Calculated properties

With HSE06, we obtain for FeNbMoO₆ (space group P4₂nm) a calculated E_gap of 1.39 eV.
With r2SCAN, we obtain for Tl₂MnInO₆ (space group P1) a calculated E_gap of 0.00 eV.
With HSE06, we obtain for Ba₂ZnSbAs (space group P2₁/m) a calculated E_gap of 0.84 eV.
Calculations on platinum(II) sulfate (space group P4₂/m) with HSE06 yield a calculated E_gap of 4.11 eV.